compound  symmetry  theory  result
Rb2PdSb2  Cmcm  r2SCAN+rVV10  Sb 5p orbital occupancy per atom 3.8; centroid of the occupied Sb 5p PDOS (E_VBM = 0) -1.73 eV
Zn4Cu3Ir2  No. 12  r2SCAN meta-GGA  L* 82; CIELAB a* 0.00; b* 6; CIE 1976 a,b chroma 6